compound, space group, case, functional, remark, result, experimental value
V11Ir, C2/m, "neutral V vacancy (site 4 of 5), 24-atom cell, V-rich", SOGGA, doubtful: it includes the strain energy of another functional's geometry, E_form 3.6 eV, -
CuAl2-type AgIn2, -, -, r2SCAN, "doubtful: the k-mesh, or the interpolation on it, may be too coarse", length of lattice vector a 6.853 angstrom; lattice parameter c 5.735 angstrom, "a = 6.883, c = 5.615 Å (CuAl2 type)"
AlIn4P2Sb3, Cm, -, PET-OMat-S (machine-learned potential), -, polycrystalline longitudinal sound velocity 3.990 km s⁻¹; v_t (polycrystal) 2.217 km s⁻¹; Debye characteristic temperature from elastic data 234.7 K, -
Fe5PtPdNi3, "Amm2, #38", -, r2SCAN, doubtful: it includes the strain energy of another functional's geometry, formation enthalpy -0.1 eV/atom, -
ScInAlN3, C2/c, "neutral N vacancy (site 1 of 2), 36-atom cell, from the pure elements", HSE06, doubtful: it includes the strain energy of another functional's geometry, E_form 3.3 eV, -
SrCa4S5, C2/m, "(100) surface, 11.6 Å film", LDA, -, theoretical minimum direct energy gap 1.382 eV, -
MgHg2Se3, Cm, -, r2SCAN, -, bulk modulus B 50 GPa, -
Nb2WCo9, "R3m, #160", "V_Co^0 center (site 3 of 3), 36-atom cell, from the pure elements", PBEsol, -, E_form 2.1 eV, -
In6Ga2Bi, "C2/m, #12", "(0 1 0) facet, 9.4 Å film", PBEsol, -, work function φ 4.0 eV, -
Hf2RuAl3, R-3m, "neutral Al-on-Hf antisite, 24-atom cell", PBEsol, -, electronic density of states near the Fermi level (within about 0.4 eV) 0.721 states/eV per atom, -
Ti2NbSn, "Ama2, #40", "(1 1 0) facet, 6.4 Å film", HSE06, -, electronic density of states near the Fermi level (within about 0.2 eV) 0.640 states/eV per atom, -
VPt, P4/mmm, "(101) surface, 6.6 Å film", LDA, -, electronic density of states near the Fermi level (within about 0.2 eV) 1.087 states/eV per atom, -